Within DFT-PBE, Pt2Si3 (space group P63/mmc) (-1% uniaxial strain along [1-100]) is found to have a volume of 16 Å³/atom. Within DFT-r2SCAN, ordered NiGe0.25Si0.75 (space group Pm) (remark: doubtful: it includes the strain energy of another functional's geometry) is found to have a formation energy of -0.4 eV/atom. Ti5Nb2N7 (space group C2/m) (C2/m order with 38% unlike pairs) was studied in GFN1-xTB (tight binding), where its volume equals 9 Å³/atom. InGaAlN3 (space group Cm) was studied in DFT-PBEsol, where its lowest optical phonon at the zone centre (negative if imaginary) equals 135.0 cm⁻¹.